Calculations on Ru$_{2}$TiTa [P4/mmm, #123] with DFT-PBEsol yield a DOS near E$_{F}$ (about ±0.2 eV) of 0.777 states/eV per atom and a ⟨v$_{F}$⟩ of 3.150 10⁵ m/s.
Calculations on CuCoNb [Imma, #74] ((001)-plane biaxial strain: +1.6%, cell clamped out of plane) with DFT (LDA) yield a DOS near E$_{F}$ (about ±0.2 eV) of 1.360 states/eV per atom and a largest local spin magnetic moment μ$_{spin}$ of 0.001 μ_B.
Calculations on iron monosilicide (FeSi) [P2$_{1}$3, #198] (using the RuSi cell parameters) with PW91 yield a DOS near E$_{F}$ (about ±0.2 eV) of 0.878 states/eV per atom, a spin polarization ratio near the Fermi energy of -73.43 % and a largest local spin magnetic moment μ$_{spin}$ of 1.159 μ_B.
Calculations on MoTiS$_{2}$Se$_{2}$ [P3m1, #156] with vdW-DF-cx (remark: doubtful) yield a DOS near E$_{F}$ (about ±0.2 eV) of 0.212 states/eV per atom.
With WC, we obtain for In$_{2}$Cu$_{2}$AgNi [P-6m2, #187] a DOS near E$_{F}$ (about ±0.2 eV) of 0.331 states/eV per atom.
Calculations on Mn$_{2}$ScInO$_{6}$ [P-3m1, #164] (magnetic moments reversed on every other (0001) plane) with DFT-PBE yield a DOS near E$_{F}$ (about ±0.2 eV) of 0.145 states/eV per atom and a largest local spin magnetic moment μ$_{spin}$ of 3.808 μ_B.
Calculations on cobalt(II) sulfide (CoS) [P6$_{3}$/mmc, #194] (at p = 7.5 GPa) with DFT-PBEsol yield a DOS near E$_{F}$ (about ±0.2 eV) of 0.743 states/eV per atom and a ⟨v$_{F}$⟩ of 3.300 10⁵ m/s.
Calculations on WVS2Se2 [#156] with MS2 yield a DOS near E$_{F}$ (about ±0.2 eV) of 0.128 states/eV per atom, a spin polarization ratio near the Fermi energy of -48.27 % and a largest local spin magnetic moment μ$_{spin}$ of 0.907 μ_B.
Calculations on CoAgFe$_{2}$ [Cmmm, #65] (using the Fe$_{2}$RhCo cell parameters) with DFT-PBEsol yield a DOS near E$_{F}$ (about ±0.2 eV) of 0.700 states/eV per atom, a spin polarization ratio near the Fermi energy of -53.33 % and a largest local spin magnetic moment μ$_{spin}$ of 2.629 μ_B.
Calculations on GaMo$_{2}$C MAX phase [P6$_{3}$/mmc, #194] (ε$_{biax}$ = -1.2% in the (0001) plane) with DFT-r2SCAN yield a DOS near E$_{F}$ (about ±0.2 eV) of 0.528 states/eV per atom.
Calculations on Cu$_{4}$NbTi [Amm2, #38] with DFT-PBEsol yield a DOS near E$_{F}$ (about ±0.2 eV) of 0.636 states/eV per atom.
Calculations on cubic niobium nitride with WC (remark: doubtful) yield a DOS near E$_{F}$ (about ±0.2 eV) of 0.434 states/eV per atom.
With PW91, we obtain for rutile-type tellurium dioxide a DOS near E$_{F}$ (about ±0.2 eV) of 0.042 states/eV per atom.
Calculations on VTiO$_{4}$ [I-4m2, #119] (at p = 8 GPa) with LAK yield a DOS near E$_{F}$ (about ±0.2 eV) of 0.446 states/eV per atom, a spin polarization ratio near the Fermi energy of 99.83 % and a largest local spin magnetic moment μ$_{spin}$ of 1.016 μ_B.
With r2SCAN+rVV10, we obtain for VReS2Se2 [#187] a DOS near E$_{F}$ (about ±0.2 eV) of 0.426 states/eV per atom, a spin polarization ratio near the Fermi energy of -7.66 % and a largest local spin magnetic moment μ$_{spin}$ of 0.959 μ_B.
With DFT-PBEsol, we obtain for PdAgAl4 [R-3m] (at 7.5 GPa) a DOS near E$_{F}$ (about ±0.2 eV) of 0.326 states/eV per atom.
Calculations on half-Heusler IrMnSb [F-43m] (+2.25% biaxial strain in the (111) plane, other dimensions held) with WC yield a DOS near E$_{F}$ (about ±0.2 eV) of 0.512 states/eV per atom, a ⟨v$_{F}$⟩ of 4.004 10⁵ m/s, a spin polarization ratio near the Fermi energy of 45.80 % and a largest local spin magnetic moment μ$_{spin}$ of 3.252 μ_B.
Calculations on chromium phosphide (CrP) [P6$_{3}$/mmc, #194] (hexagonal wurtzite as starting point) with DFT-PBEsol yield a DOS near E$_{F}$ (about ±0.2 eV) of 0.832 states/eV per atom, a spin polarization ratio near the Fermi energy of 41.67 %, a largest local spin magnetic moment μ$_{spin}$ of 1.065 μ_B and a relative total energy (Pnma phase taken as zero) of 584.4 meV/atom.
With PBE+D3(BJ), we obtain for ReMoS$_{3}$Se [P3m1, #156] (ε$_{biax}$ = -2% in the (0001) plane) a DOS near E$_{F}$ (about ±0.2 eV) of 0.301 states/eV per atom, an E$_{strain}$ of 8.541 meV/atom and a half-trace of the in-plane stress tensor (compression negative) of -4.372 GPa.
Calculations on MoNbN$_{2}$ [Pmm2, #25] (using the WMoN$_{2}$ cell parameters) with DFT (LDA) yield a DOS near E$_{F}$ (about ±0.2 eV) of 0.382 states/eV per atom.
Calculations on Hf3CrC2N2 [P4mm] (-1% biaxial strain in the (001) plane) with DFT-PBE yield a DOS near E$_{F}$ (about ±0.2 eV) of 0.226 states/eV per atom, a spin polarization ratio near the Fermi energy of 14.97 %, a largest local spin magnetic moment μ$_{spin}$ of 2.628 μ_B and a half-trace of the in-plane stress tensor (compression negative) of -5.732 GPa.
With WC, we obtain for Hf3TiC4 [Cmmm] (+4.5% shear strain between [010] and [100]) a DOS near E$_{F}$ (about ±0.2 eV) of 0.146 states/eV per atom.
With DFT-PBEsol, we obtain for TaTiSiGe [Pmmm, #47] (ε$_{biax}$ = -3% in the (001) plane) (remark: doubtful: the average over energy may be far from the value at the Fermi level itself, and can even change the other way) a DOS near E$_{F}$ (about ±0.2 eV) of 0.526 states/eV per atom.
With DFT-PBEsol, we obtain for Ti$_{2}$CS$_{2}$ [I4/mmm, #139] (at p = 8 GPa) (remark: doubtful) a DOS near E$_{F}$ (about ±0.2 eV) of 0.304 states/eV per atom.